Simulation summary

Within r2SCAN+rVV10, the reaction Si-C + HBr → Si-Br + H-C of one molecule with one Si-C bond in a-SiC:H (42 at.% H, Si40C44H60) (at one 1.88 Å bond picked as typical, with the attacked Si bonded to 3 C and 1 Si, and the leaving C to 2 H and 2 Si at angles of 101°, 113° and 116° to the bond, in the product) (remark: the glass is a bond-switching model) is found to have a separation between the Si under attack and the departing C of 4.07 angstrom, a distance of the molecule's bromine atom from the attacked silicon atom of 2.30 angstrom, an interatomic distance between the reacting molecule's Br and the migrating H of 2.58 angstrom and a distance of the transferred hydrogen atom from the leaving carbon atom of 1.08 angstrom.